We ran DFT (LDA) on a thin (100)-oriented layer of VRh8 (~8 Å slab cut parallel to {110} of the cubic parent structure, with Ni occupying the outermost Rh sites) and found that its net magnetization is 0.01 μB/atom.

We ran DFT-HSE06 on the (100) surface plane of orthorhombic In3Ga2PSb4 [Imm2] (film 6.6 angstroms in thickness) and found that its E_vac − E_CBM is 4.39 eV.

We ran DFT-r2SCAN on hexagonal TiWMo2Co12 [P-6m2] and found that its D(E) averaged from about 0.4 eV below to about 0.4 eV above EF is 0.851 states/eV per atom.

We ran BLYP+D3 on the (100) surface plane of orthorhombic Ag3AsS4 [Pmn2_1] (film 11.6 angstroms in thickness) (remark: doubtful: it includes the strain energy of another functional's geometry) and found that its γ_surf is 0.72 J/m².

We ran DFT (LDA) on the (100) surface plane of tetragonal WRhPt [I4mm] (film 5.5 angstroms in thickness) and found that its D(E) averaged from about 0.2 eV below to about 0.2 eV above EF is 1.202 states/eV per atom.

We ran DFT-PBEsol on a Cl-on-Ag substitution in cubic AgBC4N4 [P-43m] (1 of 4 replaced) and found that its cell length a is 5.736 Å, its ⟨dNN⟩ (dopant site, 4-fold coordination) is 2.479 Å and its lattice volume change on a per-atom basis is 2.458 %.

We ran BEEF-vdW on Al substituting for Pt (6-fold site) in Ba3Pt7Ga2 [C2/m] (1 in 21) and found that its D(E) averaged from about 0.4 eV below to about 0.4 eV above EF is 0.373 states/eV per atom.

When tetragonal CsPbCl2Br [P4/mbm] is calculated with DFT-r2SCAN, the E_f is -1.73 eV/atom.

When triclinic Ge2SbSe3 [P-1] is calculated with rVV10, the D(E) averaged from about 0.4 eV below to about 0.4 eV above EF is 0.238 states/eV per atom.

We ran DFT-r2SCAN on orthorhombic Mg5Rh6Si [Cmmm] and found that its cell length a is 4.313 Å, its unit-cell parameter b is 12.91 Å, its lattice parameter c is 6.120 Å, its mass per unit volume is 7.476 g/cm^3, its average nearest-neighbor distance ⟨dNN⟩ is 2.577 Å and its shortest interatomic distance is 2.515 Å.

We ran DFT-PBEsol on substitutional Ga in cubic Si [Ia-3] (1 of 64 replaced) and found that its energy of substitution is 0.25 eV.

We ran r²SCAN+D3(BJ)-ATM on neutral antisite Mo on the Ta sublattice (site 2 of 2) in a sheet of Ta2Mo3S10 (30-atom cell, μi = μi(pure element)) and found that its E_f is 0.66 eV.

When the (11-20) surface plane of hexagonal TiSe [P-6m2] (film 8.4 angstroms in thickness) is calculated with DFT-PBEsol, the WF is 3.81 eV.

We ran DFT-HSE06 on a neutral Zn monovacancy (next to 4 Sc and 4 Zn) in cubic ScAgZn2 [F-43m] (32-atom cell, μi = μi(pure element)) (remark: doubtful: it includes the strain energy of another functional's geometry) and found that its E_f is 0.82 eV.

We ran DFT-r2SCAN on monoclinic In3Ga4P2As5 [Cm] and found that its transverse acoustic velocity vT in polycrystalline form is 2.781 km s⁻¹ and its θD from the mean sound velocity is 317.4 K.

When the (100) surface plane of tetragonal NaLi2AgI4 [I-42m] (film 9.9 angstroms in thickness) is calculated with DFT-PBEsol, the average nearest-neighbor distance ⟨dNN⟩ is 2.730 Å, the separation of the film's two opposite outermost atomic planes is 9.944 Å and the shortest interatomic distance is 2.583 Å.